AmBr$_{6}$Li$_{2}$ (P$\bar{3}$1m, #162) | HSE06 | calculated minimum vertical gap between the valence and conduction bands 1.22 eV
AlI$_{4}$Na (Pnma, #62) | HSE06 | calculated minimum vertical gap between the valence and conduction bands 4.51 eV | bandgap calculated with spin–orbit coupling (SOC) 4.28 eV | calculated lowest direct bandgap including spin-orbit interaction 4.29 eV
Cs$_{2}$O$_{6}$SrTe$_{2}$ (R$\bar{3}$m, #166) | r2SCAN | calculated minimum vertical gap between the valence and conduction bands 4.14 eV | bandgap calculated with spin–orbit coupling (SOC) 4.02 eV
Cr$_{2}$Cs$_{2}$Se$_{6}$U (C2/m, #12) | HSE06 | calculated minimum vertical gap between the valence and conduction bands 1.93 eV
C4H8ClN5 (P-1) | r²SCAN+rVV10 | calculated minimum vertical gap between the valence and conduction bands 3.90 eV
Eu2GdSbO6 (I4/m) | HSE06 | calculated minimum vertical gap between the valence and conduction bands 2.42 eV
EuCr2F12 (P-1) | HSE06 | calculated minimum vertical gap between the valence and conduction bands 1.15 eV
Br$_{6}$Rb$_{2}$RhTl (Fm$\bar{3}$m, #225) | HSE06 | calculated minimum vertical gap between the valence and conduction bands 1.97 eV | bandgap calculated with spin–orbit coupling (SOC) 1.77 eV | calculated lowest direct bandgap including spin-orbit interaction 1.77 eV
Ba2CaPbF8 (I4/mmm) | r2SCAN | calculated minimum vertical gap between the valence and conduction bands 5.86 eV | bandgap calculated with spin–orbit coupling (SOC) 4.81 eV
PtS2 (R-3m) | GW (G0W0@r²SCAN) | calculated minimum vertical gap between the valence and conduction bands 2.27 eV | quasiparticle renormalization factor Z at the VBM 0.74 | Z(CBM) 0.76 | bandgap calculated with spin–orbit coupling (SOC) 2.14 eV | calculated lowest direct bandgap including spin-orbit interaction 2.27 eV [measured: PtS2 (P-3m1): band gap = 0.95 eV (layer-type structure)]
CsNaCdS2 (I-4m2) | HSE06 | calculated minimum vertical gap between the valence and conduction bands 2.76 eV | bandgap calculated with spin–orbit coupling (SOC) 2.75 eV
Ba$_{2}$InOSb (P2$_{1}$/m, #11) | HSE06 | calculated minimum vertical gap between the valence and conduction bands 0.68 eV | bandgap calculated with spin–orbit coupling (SOC) 0.52 eV | calculated lowest direct bandgap including spin-orbit interaction 0.66 eV